With GGA-PBEsol, we obtain for Ga2PtRu (space group P4/mmm) a Debye temperature Θ_D from the average sound velocity of 326.3 K.
Calculations on AlIn2Zr (space group I-4m2) with GGA-PBEsol yield a Debye temperature Θ_D from the average sound velocity of 359.1 K.
With GGA-PBEsol, we obtain for Zr2NbMo5 (space group C2/m) a Debye temperature Θ_D from the average sound velocity of 344.8 K.
Calculations on Pb4SnSe2Te3 (space group R3m) with GGA-PBEsol yield a Debye temperature Θ_D from the average sound velocity of 200.3 K.
Calculations on Y3TiB8 (space group P6/mmm) with PET-OMAD-S (machine-learned potential) yield a Debye temperature Θ_D from the average sound velocity of 834.6 K.
Calculations on AlGaNP (space group P222_1) with PET-OMAD-S (machine-learned potential) yield a Debye temperature Θ_D from the average sound velocity of 540.6 K.
Calculations on ZnNiAuLa (space group R3m) with GGA-PBEsol yield a Debye temperature Θ_D from the average sound velocity of 220.1 K.
Calculations on ScKS2 (space group P-3m1) with GGA-PBEsol yield a Debye temperature Θ_D from the average sound velocity of 393.7 K.
With LDA, we obtain for SnCa3Se4 (space group Pm-3m) a Debye temperature Θ_D from the average sound velocity of 304.0 K.
With GGA-PBEsol, we obtain for HgCd4S4Se (space group R3m) a Debye temperature Θ_D from the average sound velocity of 197.7 K.
Calculations on Y2ZnAl (space group P4/mmm) with HSE yield a Debye temperature Θ_D from the average sound velocity of 353.4 K.
With GGA-PBEsol, we obtain for Ta2ZrNbN4 (space group Pmm2) a Debye temperature Θ_D from the average sound velocity of 618.1 K.
Calculations on InAu2Ca (space group P4/mmm) with GGA-PBEsol yield a Debye temperature Θ_D from the average sound velocity of 179.5 K.
Calculations on K4PdPtS4 (space group Cm) with PET-OMat-S (machine-learned potential) yield a Debye temperature Θ_D from the average sound velocity of 211.9 K.
Calculations on TiPt4Al (space group Cmmm) with GGA-PBEsol yield a Debye temperature Θ_D from the average sound velocity of 284.3 K.
With GGA-PBEsol, we obtain for Zn5Se2Te3 (space group R3m) a Debye temperature Θ_D from the average sound velocity of 239.6 K.
Calculations on ZnBaAsH (space group P4/nmm) with HSE yield a Debye temperature Θ_D from the average sound velocity of 272.6 K.
With vdW-DF2, we obtain for GaZn2V (space group P4/mmm) a Debye temperature Θ_D from the average sound velocity of 378.3 K.
With GGA-PBEsol, we obtain for Cu2MgAu (space group P4/mmm) a Debye temperature Θ_D from the average sound velocity of 289.2 K.
With SevenNet-0 (machine-learned potential), we obtain for In4AsP3 (space group Cm) a Debye temperature Θ_D from the average sound velocity of 255.4 K.
With HSE, we obtain for MgYSn2 (space group P4/mmm) a Debye temperature Θ_D from the average sound velocity of 228.0 K.
With GGA-PBEsol, we obtain for GaSc2N3 (space group Pmmn) a Debye temperature Θ_D from the average sound velocity of 703.3 K.
Calculations on TiCaLi2O4 (space group I-42m) with LDA+U yield a Debye temperature Θ_D from the average sound velocity of 504.3 K.
Calculations on AlCoSi (space group P2_1/m) with HSE yield a Debye temperature Θ_D from the average sound velocity of 602.5 K.
With PET-OMAD-S (machine-learned potential), we obtain for Na8Se3O (space group Pm-3m) a Debye temperature Θ_D from the average sound velocity of 263.5 K.
With GGA-PBEsol, we obtain for NbZr2Sb (space group Ama2) a Debye temperature Θ_D from the average sound velocity of 219.5 K.
Calculations on GaAlSb2 (space group P21/m) with PET-OMAD-S (machine-learned potential) yield a Debye temperature Θ_D from the average sound velocity of 239.9 K.
With GGA-PBEsol, we obtain for Nb4Au (space group C2/m) a Debye temperature Θ_D from the average sound velocity of 296.9 K.
With GGA-PBEsol, we obtain for Cs3Rb2LiSb2 (space group R-3m) a Debye temperature Θ_D from the average sound velocity of 114.8 K.
With GGA-PBEsol, we obtain for CuAuCa2 (space group P4/mmm) a Debye temperature Θ_D from the average sound velocity of 223.5 K.
With MACE-MPA-0+D3(BJ) (machine-learned potential), we obtain for CdSrOTe (space group Cmc2_1) a Debye temperature Θ_D from the average sound velocity of 223.6 K.
With GGA-PBEsol, we obtain for Sc2Hg2Au2TeS5 (space group P1) a Debye temperature Θ_D from the average sound velocity of 140.6 K.